[PBEsol] NiPtW2 (#47): K_0 = 302 GPa
[HSE06] AlMoRh2 (#123): K_0 = 262 GPa
[HSE06] NbNi (#129): K_0 = 210 GPa
[SevenNet-l3i5+D3(BJ) (machine-learned potential)] NaLuRuH6 (F-43m): K_0 = 84 GPa
[PBEsol] Al2Ru3TaTi4 (#99): K_0 = 168 GPa
[SG4] CuLiO4Sr2 (#123): K_0 = 99 GPa
[PET-OMAD-S (machine-learned potential)] O8Sr6Ti (#225): K_0 = 96 GPa
[PET-OMat-S (machine-learned potential)] Fe3GeZr8 (#89) (remark: doubtful: it relaxed to a cell whose proportions differ from the given one's by over 8%): K_0 = 100 GPa
[PBEsol] InB4P4Sb (Imm2): K_0 = 125 GPa
[PBEsol] V2MoCu (P4/nmm): K_0 = 211 GPa
[PBEsol] AgAlHfPd (#216): K_0 = 153 GPa
[HSE06] HfMn3P2 (#107) (remark: doubtful): K_0 = 109 GPa
[PET-MAD-S 1.6 (machine-learned potential)] AgBi2CuIn2 (#22): K_0 = 59 GPa
[SevenNet-0 (machine-learned potential)] V5Si (R-3m): K_0 = 167 GPa
[HSE06] LuScSe2 (#123): K_0 = 89 GPa
[PBEsol] InPt6Sc (#123): K_0 = 228 GPa
[HSE03+SOC] NaBiZr2O6 (R3): K_0 = 98 GPa
[PBEsol] MnFe2Ru (I4/mmm): K_0 = 319 GPa
[Stillinger-Weber (force field)] ordered HgSe0.5S0.25Te0.25 (#6): K_0 = 52 GPa
[PBEsol] Pb4S5Sn (#12): K_0 = 59 GPa
[HSE06] N6Nb5Ta (#174): K_0 = 321 GPa
[Stillinger-Weber (force field)] CdSTe2Zn2 (#119): K_0 = 63 GPa
[PBEsol] Cu2LiSi (#225), at 15 GPa: K_0 = 184 GPa
[SevenNet-l3i5 (machine-learned potential)] CaGa2S2Se2 (#66): K_0 = 34 GPa
[PET-OMat-S (machine-learned potential)] In7PAs6 (R3m): K_0 = 49 GPa
[HSE06] CaO6Pb2Pt (#65): K_0 = 148 GPa
[PBEsol] IrRu (#123): K_0 = 370 GPa
[PET-OMat-S (machine-learned potential)] Hf3Sc3Ru4Ga2 (I4/mmm): K_0 = 131 GPa
[MACE-MPA-0 (machine-learned potential)] AuPdSn (Imm2): K_0 = 67 GPa
[PBEsol] rutile tungsten dioxide: K_0 = 313 GPa
[HSEsol] ordered In0.5Al0.5P0.5Sb0.5 (#17): K_0 = 66 GPa
[PBEsol] ordered BeMgSe0.5Te1.5 (#115): K_0 = 49 GPa